| crystal | symmetry | case | theory | remark | ratio to the clean film's ballistic conductance (along the same crystal direction) |
|---|---|---|---|---|---|
| Rh | No. 225 | free-standing 1.76 nm thick (111) film, thickness: 8 atomic layers, top-side adsorbate: ordered N at 8 atoms/nm², temperature: 300 K, transport direction: [10-1] | r2SCAN | not checked against measurements; magnetic here, unlike the bulk, perhaps spuriously; functionals differ widely on its moments; the adsorbed layer is unstable against desorbing as molecules; for the clean film: the relaxation wasn't fully converged; for the clean film: its moments are unsure | 0.845 |
| MoP | No. 187 | free-standing 0.8 nm thick (0001) film, 5-atomic-layer slab, Mo termination on both surfaces, ordered N overlayer adsorbed on the upper one at a coverage of 5.5 atoms/nm², 300 K, current ∥ [11-20] | RPBE on rescaled r²SCAN geometries | not checked against measurements; for the clean film: functionals differ widely on its moments | 0.408 |
| RuAl | No. 221 | free-standing 1.9 nm thick (110) film, thickness: 9 atomic layers, top-side adsorbate: ordered F at 7.9 atoms/nm², temperature: 300 K, transport direction: [1-10] | PBEsol on rescaled r²SCAN geometries | not checked against measurements; for the clean film: functionals differ widely on its moments | 0.896 |